Crystal; Symmetry; Theory; Result
Bi2ZnSnO6; P21/c; r²SCAN; "Bi 6s orbital occupancy per atom 1.8; centre of gravity of the occupied Bi 6s states with respect to the top of the valence band -8.23 eV; Bi 6p orbital occupancy per atom 1.3; centre of gravity of the occupied Bi 6p states with respect to the top of the valence band -3.76 eV; Zn 3d orbital occupancy per atom 9.9; centre of gravity of the occupied Zn 3d states with respect to the top of the valence band -4.76 eV"
zirconium dibromide (ZrBr₂); #2; r²SCAN+rVV10; "Zr 4d orbital occupancy per atom 2.9; centre of gravity of the occupied Zr 4d states with respect to the top of the valence band -2.09 eV; Br 4p orbital occupancy per atom 5.3; centre of gravity of the occupied Br 4p states with respect to the top of the valence band -4.05 eV"
Rb₂S₃SeY₂; #156; r²SCAN+rVV10; "Rb 4p orbital occupancy per atom 6.0; centre of gravity of the occupied Rb 4p states with respect to the top of the valence band -10.46 eV; Y 4d orbital occupancy per atom 1.7; Se 4p orbital occupancy per atom 4.9; centre of gravity of the occupied Se 4p states with respect to the top of the valence band -1.33 eV; S 3p orbital occupancy per atom 5.0"
CaO₁₀P₂Zn₂; #15; r²SCAN; "Zn 3d orbital occupancy per atom 9.9; centre of gravity of the occupied Zn 3d states with respect to the top of the valence band -3.91 eV; P 3p orbital occupancy per atom 1.0; centre of gravity of the occupied P 3p states with respect to the top of the valence band -4.86 eV; O 2p orbital occupancy per atom 4.9; centre of gravity of the occupied O 2p states with respect to the top of the valence band -3.09 eV"
Cl₅LiPuTl; #15; r²SCAN+U; "Tl 6s orbital occupancy per atom 2.0; centre of gravity of the occupied Tl 6s states with respect to the top of the valence band -3.74 eV; Tl 6p orbital occupancy per atom 0.6; Pu 6d orbital occupancy per atom 1.7; Pu 5f orbital occupancy per atom 5.2; centre of gravity of the occupied Pu 5f states with respect to the top of the valence band -0.55 eV"
Sr2TiRh4As3; P-4m2; r²SCAN; "As 4p orbital occupancy per atom 3.8; occupied As 4p band centre relative to EF -4.17 eV"
Au₃C₃Ti₂V₄; #15; r²SCAN; "Ti 3d orbital occupancy per atom 2.8; occupied Ti 3d band centre relative to EF -2.67 eV; V 3d orbital occupancy per atom 3.9; occupied V 3d band centre relative to EF -2.49 eV; Au 5d orbital occupancy per atom 9.6; occupied Au 5d band centre relative to EF -4.95 eV"
As₂HgK₂Rb₂; #166; r²SCAN+rVV10; "As 4s orbital occupancy per atom 1.8; centre of gravity of the occupied As 4s states with respect to the top of the valence band -9.33 eV; As 4p orbital occupancy per atom 4.6; centre of gravity of the occupied As 4p states with respect to the top of the valence band -0.81 eV"
GeMgNiRh; #216; r²SCAN; "Ni 3d orbital occupancy per atom 9.0; occupied Ni 3d band centre relative to EF -2.06 eV; Rh 4d orbital occupancy per atom 8.7; occupied Rh 4d band centre relative to EF -3.03 eV; Ge 4s orbital occupancy per atom 1.4; occupied Ge 4s band centre relative to EF -10.07 eV"
Ba2CuAg3Sb4; P-4m2; r²SCAN+rVV10; "Sb 5s orbital occupancy per atom 1.8; occupied Sb 5s band centre relative to EF -9.33 eV; Sb 5p orbital occupancy per atom 4.1; occupied Sb 5p band centre relative to EF -2.74 eV"
As₃CuTi₂; #115; r²SCAN; "Ti 3d orbital occupancy per atom 2.9; occupied Ti 3d band centre relative to EF -2.08 eV; Cu 3d orbital occupancy per atom 9.7; occupied Cu 3d band centre relative to EF -3.31 eV; As 4s orbital occupancy per atom 1.7; occupied As 4s band centre relative to EF -11.12 eV"
Fe₅PdRh₄; #123; r²SCAN; "Fe 3d orbital occupancy per atom 6.4; occupied Fe 3d band centre relative to EF -3.95 eV; Rh 4d orbital occupancy per atom 8.4; occupied Rh 4d band centre relative to EF -3.36 eV; Pd 4d orbital occupancy per atom 9.4; occupied Pd 4d band centre relative to EF -3.74 eV"